First-principles data

| formula | space group | functional | absorption of a small sphere in water (400 to 700 nm) [μm²/μm³] | absorption of a small sphere in water (700 to 1350 nm) [μm²/μm³] |
|---|---|---|---|---|
| HfCo3B2 | P6/mmm | r²SCAN | 16 | 3.7 |
| Cu2Al | Cmcm | r²SCAN | 17 | 4.3 |
| SrPdO2 | Cmme | r²SCAN | 12 | 11 |
| TaPt6Ag | P4/mmm | r²SCAN | 8.8 | 3.4 |
| TiNiPdZn | I-4m2 | r²SCAN | 11 | 3.9 |
| Sc8Rh2Al | Imm2 | r²SCAN | 18 | 5.2 |
| ZrNbAg | P4/nmm | r²SCAN | 12 | 4.9 |
| Hf2ZrCo3 | Cmmm | r²SCAN | 10 | 7.8 |
| rock-salt GdSb | - | r²SCAN+rVV10 | 13 | 4.9 |
| YSc2Pd4Al | R-3m | r²SCAN | 26 | 6.2 |
| Co3Rh2 | Immm | r²SCAN | 11 | 3.6 |
| PdCuZn2 | P4/mmm | r²SCAN | 31 | 1.6 |